Task: estimate the r2SCAN+rVV10 result for GaAl₂Te₃ in C2/m, monoclinic.
Answer: density 4.50 g/cm³, energy above competing phases 0 meV/atom and cohesive energy 3.45 eV/atom

Q: What does HSE06 give for potassium holmium double tungstate in C2/c, monoclinic?
A: The density is 7.38 g/cm³ and the energy above competing phases is -12 meV/atom.

Task: estimate the r2SCAN+rVV10 result for KBaZn₄As₄ in P4/mmm, tetragonal.
Answer: density 5.40 g/cm³, energy above competing phases 29 meV/atom, cohesive energy 2.83 eV/atom and states at Fermi level 0.34 per eV per atom

Task: estimate the r2SCAN result for Ni₃PdSi₄ in Pm, monoclinic.
Answer: density 6.48 g/cm³, energy above competing phases 33 meV/atom, cohesive energy 5.05 eV/atom and states at Fermi level 0.26 per eV per atom

Task: estimate the r2SCAN result for ZrPt2Cu in Pmmn.
Answer: density 14.40 g/cm³, energy above competing phases -24 meV/atom, cohesive energy 6.13 eV/atom and states at Fermi level 0.35 per eV per atom

Task: estimate the r2SCAN result for Ba₈Sb₁₀O₂₇ in R3̄, rhombohedral.
Answer: density 6.59 g/cm³, energy above competing phases 211 meV/atom, cohesive energy 4.62 eV/atom and states at Fermi level 0.06 per eV per atom

Task: estimate the r2SCAN+rVV10 result for Sc₄Sb₃Te in Pm3̄m, cubic.
Answer: density 5.57 g/cm³, energy above competing phases 12 meV/atom, cohesive energy 4.67 eV/atom and states at Fermi level 0.27 per eV per atom

Task: estimate the r2SCAN result for Li₂CdSnS₄ in Pmn2₁, orthorhombic.
Answer: density 3.39 g/cm³, energy above competing phases -11 meV/atom and cohesive energy 3.43 eV/atom

Task: estimate the r2SCAN result for Hf3NbC4 in R-3m.
Answer: density 11.56 g/cm³, energy above competing phases 5 meV/atom, cohesive energy 7.98 eV/atom and states at Fermi level 0.23 per eV per atom

Task: estimate the r2SCAN+rVV10 result for NaBeSb in P6₃/mmc, hexagonal.
Answer: density 3.74 g/cm³, energy above competing phases 4 meV/atom and cohesive energy 2.89 eV/atom
Experiment gives NaBeSb (P63/mmc) a density of 3.71 g/cm³ (Ni2In type, directly measured density).

Task: estimate the r2SCAN+rVV10 result for HgIn₄Te₃ in I4/mcm, tetragonal.
Answer: density 7.62 g/cm³, energy above competing phases 137 meV/atom, cohesive energy 2.55 eV/atom and states at Fermi level 0.30 per eV per atom

Q: What does r2SCAN give for YOs2Si2 in I4/mmm?
A: The density is 10.46 g/cm³, the energy above competing phases is -99 meV/atom, the cohesive energy is 6.72 eV/atom and the states at Fermi level is 0.52 per eV per atom.

Q: What does r2SCAN+rVV10 give for wittichenite-type Cu₃SbS₃?
A: The density is 5.20 g/cm³, the energy above competing phases is 43 meV/atom and the cohesive energy is 3.76 eV/atom.
When Cu3SbS3 (skinnerite, monoclinic, P21/c) is measured, the density is 5.07 g/cm³ (single crystal).

Q: What does r2SCAN+U give for Fe₂O(BO₃) in P2₁/c, monoclinic?
A: The density is 4.44 g/cm³ and the energy above competing phases is 25 meV/atom.

Task: estimate the r2SCAN+rVV10 result for Ni2MnTe3 in P63/mmc.
Answer: density 7.59 g/cm³, energy above competing phases 66 meV/atom, cohesive energy 3.73 eV/atom and states at Fermi level 0.43 per eV per atom

Q: What does r2SCAN give for Mn₈Sn₅ in Pnma, orthorhombic?
A: The density is 7.15 g/cm³, the energy above competing phases is 6 meV/atom, the cohesive energy is 3.30 eV/atom and the states at Fermi level is 0.52 per eV per atom.